DFT results

At the DFT (r2SCAN) level, Ti₃Ge (#63) shows a ρ_calc of 5.60 g/cm³, a signed distance to the hull of all other phases (positive above) of 47 meV per atom, an E_coh per atom of 4.94 eV per atom and a density of states at the Fermi energy of 0.48 per eV per atom.
According to the Bethe-Salpeter equation (on r2SCAN's bands), BPH6 (Pmn21) has a BSE-calculated electron–hole binding energy of the lowest-lying spin-singlet exciton of 1.696 eV, an energy of the first bright exciton relative to the lowest singlet exciton of 0.000 meV, a splitting between the lowest singlet and the first non-dark singlet of 0.000 meV, a first bright exciton's total oscillator strength of 0.43 per nm³, a lowest bright exciton oscillator strength for optimally polarised light of 1.3 per nm³ and an energy of the lowest singlet exciton relative to the lowest triplet of 710.0 meV.
At the DFT (r2SCAN) level, RuCr (#51) shows a shear modulus G of 69 GPa and a Young's modulus of 185 GPa.
At the r2SCANh level, Ga2GeSi2As2Se2 (P21) shows a net magnetization of 0.00 μB/atom.
At the Boltzmann equation in r2SCAN level, CuAlTe2 (I-42d) (temperature: 300) shows a r2SCAN direction-averaged lattice thermal conductivity κ_L at 300 K of 9.8 W m-1 K-1, a smallest principal value of the lattice thermal conductivity tensor at 300 K from the Boltzmann transport equation with r²SCAN of 9.71 W m-1 K-1, a max-to-min anisotropy ratio of the phonon thermal conductivity at 300 K from r²SCAN BTE calculations of 1.01, a mean fractional phonon linewidth at T = 300 K from r²SCAN Boltzmann transport calculations of 1.04 % and a relative coherence contribution to the lattice thermal conductivity at 300 K (BTE, r2SCAN) of 1.14 %. Experiment gives it a thermal conductivity of 0.0325 W/(cm K) (chalcopyrite).
At the hybrid DFT (HSE06) level, chalcopyrite zinc germanium arsenide shows a formation energy of -0.23 eV per atom. Experimentally, it has a formation enthalpy of -73.2 kJ/mol, or -0.19 eV/atom.
At the r2SCAN+U level, CaV₂O₆ (calcium metavanadate) (#12) shows an electronic dielectric constant of 3.73, a lowest optical phonon frequency of 114 cm^-1, a highest optical phonon frequency for q → 0 including the nonanalytic term of 1052 cm^-1, a maximum refractive index n over all polarization directions of 2.06 and a maximum principal value of the vanadium Born effective charge tensor of 5.79 e.
According to DFT (r2SCAN), Ga₂MgSiN₄ (#148) has a net magnetization of 0.00 μB/atom.
At the phonons alone in PBEsol, with the spins held in order, at 300 K level, Ni3Pt (P63/mmc) shows an intrinsic (phonon-limited) resistivity ρ at 300 K of 3.84 μΩ-cm and a mean free path of conduction electrons at 300 K limited by lattice vibrations alone of 42.8 nm.
According to r2SCAN+rVV10, AuCsP (#64) has a formation energy of -0.59 eV per atom.
According to r2SCAN+rVV10 with the gap of HSE06, with independent particles, PbSnO3 (R3c) has a k_film(193 nm) of 1.25 and a n_film(193 nm) of 3.01.
According to hybrid DFT (HSE06), ScAl5C4O (R3m) has a minimum vertical separation between the two lowest conduction bands near the CBM (HSE06, up to 5 eV) of 0.59 eV and a limited electron density-of-states effective mass (HSE06) of 1.04 m0.
According to r2SCAN+rVV10, ScAsS₃ (#11) has a ρ_calc of 3.37 g/cm³, a signed distance to the hull of all other phases (positive above) of 114 meV per atom and an E_coh per atom of 4.38 eV per atom.
According to DFT (r2SCAN), CoBe₃S₄ (#156) has a highest magnetic moment on any atom of 2.05 Bohr magnetons, a volume magnetization μ_0M of 0.00 T and a min(E_non-FM) − E_FM of -202 meV per magnetic atom.
According to r2SCAN, from the Fermi surface, NdCuSb2 (P4/nmm) has an average plasma frequency of 4.87 eV.
At the HSEsol level, Sn₂Ba₆NI (#14) shows a calculated E_g (direct) of 0.89 eV, a ρ_calc of 5.03 g/cm³ and a signed distance to the hull of all other phases (positive above) of 49 meV per atom.